crystal & space group & functional & calculated minimum direct band gap [eV] & G_H [GPa] & polycrystalline Young's modulus (Hill) [GPa] & second-order elastic constant C11 [GPa] & second-order elastic constant C12 [GPa] & second-order elastic constant C44 [GPa] \\
\hline
InLiCs2Cl6 & Fm-3m & HSE06 & 4.341 & 9.91 & 25.76 & 28.54 & 17.87 & 14.99 \\